Ca₂Fe(CN)₆ (P-31m) by r²SCAN -> average volume per atom 16 Å3/atom
intermetallic ScTaFe₄ (F-43m) by r²SCAN -> average volume per atom 14 Å3/atom
intermetallic Ac₆CoPd₂ (P-62m) by PBEsol -> E_f -0.3 eV/atom
potassium gold selenide KAuSe₂ (Pmmm) by HSE06 -> calculated electronic band gap 0.5 eV
intermetallic NaEuSnBi (Amm2) by r²SCAN -> maximum on-site magnetic moment 6.92 μ_B, saturation magnetisation μ_0M_s 0.00 T, magnitude of the spin polarisation of the Fermi-level density of states 0.0 %, lowest energy among non-FM spin configurations, referenced to FM -6 meV per magnetic atom
cadmium disulfate (C2) by r²SCAN -> average volume per atom 14 Å3/atom
Bi₃SeS₂I₃ (P6₃cm) by r2SCAN+D4 -> E_f -0.5 eV/atom
Cs3NaS (Pm-3m) by PBE -> magnetization M 0.0 μ_B/atom